hexagonal HfRuP | PBEsol (remark: not checked against measurements; the lattice has imaginary phonons at 295 K in one or more functionals) | product of bulk resistivity and electron mean free path for current along a, with constant mean free path: 33.2 ×10⁻¹⁶ Ω m² | product of bulk resistivity and electron mean free path for current along c, with constant mean free path: 7.51 ×10⁻¹⁶ Ω m² | direction-averaged ρ₀λ product (constant mean free path approximation): 15.5 ×10⁻¹⁶ Ω m²
rock-salt HfN (Fm-3m) | TASK (remark: not checked against measurements) | resistivity–mean free path product, constant-λ approximation: 6.60 ×10⁻¹⁶ Ω m²
CaNi₂Si (P6₃/mmc), DFT-r2SCAN optimised crystal structure | r2SCAN | product of bulk resistivity and electron mean free path for current along a, with constant mean free path: 7.34 ×10⁻¹⁶ Ω m² | product of bulk resistivity and electron mean free path for current along c, with constant mean free path: 35.6 ×10⁻¹⁶ Ω m² | product of bulk resistivity and electron mean free path ρ0λ (constant λ, conductivity averaged over directions): 9.98 ×10⁻¹⁶ Ω m²
AuAl (P2₁/m) | PBEsol (remark: not checked against measurements) | (ρλ)_xx along a, constant mean free path: 18.4 ×10⁻¹⁶ Ω m² | (ρλ)_yy along b, constant mean free path: 14.9 ×10⁻¹⁶ Ω m² | ρ·λ along zz, constant mean free path: 10.2 ×10⁻¹⁶ Ω m² | off-diagonal xz component of the product of resistivity and mean free path, constant-λ model: 0.903 ×10⁻¹⁶ Ω m² | direction-averaged ρ₀λ product (constant mean free path approximation): 13.6 ×10⁻¹⁶ Ω m²
La₂Rh₃Si₅ (Ibam), after r2SCAN structural relaxation, unit cell with c < a < b | LAK | product of bulk resistivity and electron mean free path for current along a, with constant mean free path: 35.5 ×10⁻¹⁶ Ω m² | resistivity–mean free path product for transport along b, constant-λ approximation: 25.1 ×10⁻¹⁶ Ω m² | product of bulk resistivity and electron mean free path for current along c, with constant mean free path: 19.9 ×10⁻¹⁶ Ω m² | product of bulk resistivity and electron mean free path ρ0λ (constant λ, conductivity averaged over directions): 25.4 ×10⁻¹⁶ Ω m²
NiB (Cmcm) | TASK (remark: not checked against measurements) | product of bulk resistivity and electron mean free path for current along a, with constant mean free path: 14.0 ×10⁻¹⁶ Ω m² | resistivity–mean free path product for transport along b, constant-λ approximation: 10.5 ×10⁻¹⁶ Ω m² | product of bulk resistivity and electron mean free path for current along c, with constant mean free path: 8.59 ×10⁻¹⁶ Ω m² | direction-averaged ρ₀λ product (constant mean free path approximation): 10.6 ×10⁻¹⁶ Ω m²
ZrSi2-type LuGe₂ | RPBE (remark: not checked against measurements) | product of bulk resistivity and electron mean free path for current along a, with constant mean free path: 13.4 ×10⁻¹⁶ Ω m² | resistivity–mean free path product for transport along b, constant-λ approximation: 20.4 ×10⁻¹⁶ Ω m² | product of bulk resistivity and electron mean free path for current along c, with constant mean free path: 9.53 ×10⁻¹⁶ Ω m² | direction-averaged ρ₀λ product (constant mean free path approximation): 13.1 ×10⁻¹⁶ Ω m²
NaSnS₂ (R-3m), DFT-r2SCAN optimised crystal structure | r2SCAN (remark: the lattice has imaginary phonons at 295 K in one or more functionals) | product of bulk resistivity and electron mean free path for current along a, with constant mean free path: 16.6 ×10⁻¹⁶ Ω m² | product of bulk resistivity and electron mean free path for current along c, with constant mean free path: 40.3 ×10⁻¹⁶ Ω m² | product of bulk resistivity and electron mean free path ρ0λ (constant λ, conductivity averaged over directions): 20.6 ×10⁻¹⁶ Ω m²
Na3Cu4S4 (Pbam), r2SCAN structure, axes c < a < b | LAK | product of bulk resistivity and electron mean free path for current along a, with constant mean free path: 1200 ×10⁻¹⁶ Ω m² | resistivity–mean free path product for transport along b, constant-λ approximation: 1350 ×10⁻¹⁶ Ω m² | product of bulk resistivity and electron mean free path for current along c, with constant mean free path: 14.7 ×10⁻¹⁶ Ω m² | product of bulk resistivity and electron mean free path ρ0λ (constant λ, conductivity averaged over directions): 43.1 ×10⁻¹⁶ Ω m²
cubic CsHgCl3 (Pm-3m), r2SCAN structure | r2SCAN with spin–orbit coupling (remark: without dispersion, so weakly bound layers or chains may lie too far apart; its Fermi surface is small, so slight doping could change this greatly; it has a gap, or nearly one, in some functional, so may be no metal) | resistivity–mean free path product, constant-λ approximation: 567 ×10⁻¹⁶ Ω m²
Li2AgGe (R-3m), r2SCAN structure | r2SCAN | product of bulk resistivity and electron mean free path for current along a, with constant mean free path: 17.1 ×10⁻¹⁶ Ω m² | product of bulk resistivity and electron mean free path for current along c, with constant mean free path: 72.1 ×10⁻¹⁶ Ω m² | product of bulk resistivity and electron mean free path ρ0λ (constant λ, conductivity averaged over directions): 22.9 ×10⁻¹⁶ Ω m²
ZrRhP (Pnma), r2SCAN structure, axes b < a < c | r2SCAN with spin–orbit coupling (remark: its Fermi surface is small, so slight doping could change this greatly) | product of bulk resistivity and electron mean free path for current along a, with constant mean free path: 177 ×10⁻¹⁶ Ω m² | resistivity–mean free path product for transport along b, constant-λ approximation: 171 ×10⁻¹⁶ Ω m² | product of bulk resistivity and electron mean free path for current along c, with constant mean free path: 162 ×10⁻¹⁶ Ω m² | product of bulk resistivity and electron mean free path ρ0λ (constant λ, conductivity averaged over directions): 170 ×10⁻¹⁶ Ω m²